DFT results

* LiW15 (#166), pair in the far arrangement: r2SCAN+SOC D(E) averaged from about 0.4 eV below to about 0.4 eV above EF 0.411 states/eV per atom
* La2Pd4AgGa3 (#115): HSE06 (remark: doubtful: the k-mesh, or the interpolation on it, may be too coarse) D(E) averaged from about 0.4 eV below to about 0.4 eV above EF 0.449 states/eV per atom
* MnFe2Pt2Ni (#10), Ag substituting for Pt (Ag_Pt), 1 of 16 replaced: SOGGA11 D(E) averaged from about 0.4 eV below to about 0.4 eV above EF 1.053 states/eV per atom, cell spin magnetic moment 0.005 Bohr magnetons, maximum atom-resolved spin moment 3.604 Bohr magnetons
* TiAl3 (I4/mmm), Sc substituting for Al (site 2 of 5), 8.33% Sc: PBEsol D(E) averaged from about 0.4 eV below to about 0.4 eV above EF 0.536 states/eV per atom